Calculated properties

When cubic TiNi2 intermetallic [No. 227] is calculated with GGA-PBEsol, the density of states within about 0.4 eV of the Fermi energy is 1.335 states/eV per atom and the highest Γ-point phonon frequency of the simulation cell is 420.2 1/cm.
When tetragonal AgAuSn2 intermetallic [No. 123] is calculated with GGA-PBEsol, the bulk modulus is 82 GPa.
We ran GW (G0W0@HSE06) on trigonal BeZn2Te3 (beryllium zinc telluride) [No. 156] (at 1 GPa) and found that its calculated band gap is 3.06 eV.
We ran HSE06 on rhombohedral YGaCO [No. 166] and found that its mass per unit volume is 5.702 g cm⁻³, its mean distance to the closest neighbouring atom is 2.091 angstrom, its unit-cell parameter a is 3.468 angstrom, its c is 31.31 angstrom and its mean first-shell distance ⟨R⟩ for the Ga site is 1.924 angstrom.
When cubic Sc6Al2CN [No. 225] (+1.2% strain applied along the [111] axis) is calculated with r2SCAN+rVV10, the average volume per atom is 17.8 Å^3/atom.
We ran PET-OMat-S (machine-learned potential) on rhombohedral Mn2GaB6 (manganese gallium boride) [No. 166] and found that its single-crystal elastic constant C44 is 44.66 GPa, its ν (Hill average) is 0.307, its longitudinal acoustic velocity (polycrystalline average) is 7.613 km s⁻¹, its transverse sound velocity vt of the polycrystalline aggregate is 4.020 km s⁻¹ and its Debye temperature derived from elastic moduli is 658.0 K.
When orthorhombic In2Au4AsBi [No. 69] (at the lattice parameters of In2Au4SbBi) is calculated with r²SCAN (remark: without LO-TO splitting), the highest Γ-point phonon frequency is 121 1/cm.
We ran r2SCAN+D3(BJ) on 1T-NbTe2 [No. 164] and found that its density of states within about 0.2 eV of the Fermi energy is 0.628 states/eV per atom and its mean Fermi speed is 4.560 10⁵ m/s.
When ScTiZr6Cu4 [I4mm] (-1.2% biaxial strain in the (001) plane) is calculated with r²SCAN, the unit-cell parameter a is 4.429 angstrom, the c is 22.67 angstrom, the mass per unit volume is 6.679 g cm⁻³, the mean distance to the closest neighbouring atom is 2.806 angstrom, the smallest first-neighbour distance of scandium is 2.697 angstrom and the distance from scandium to the furthest atom in its first coordination sphere is 2.697 angstrom.
When orthorhombic Hf3Rh6Zn2Ga intermetallic [No. 71] is calculated with vdW-DF-cx (remark: doubtful: it includes the strain energy of another functional's geometry), the E_form is -0.86 eV/atom.
When WC-type NbN [P-6m2] is calculated with PBEsol+DMFT, the highest long-lived on-site d-electron moment in the paramagnetic (PM) phase is 0.048 μ_B, the largest instantaneous d-electron local moment is 1.567 μ_B and the quasiparticle mass renormalisation is 1.072.
We ran MVS on rhombohedral BaCrF6 (barium chromium fluoride) [No. 166] (under biaxial strain of +1% in the (0001) plane, other dimensions fixed) and found that its magnetic moment per atom is 0.25 μB per atom.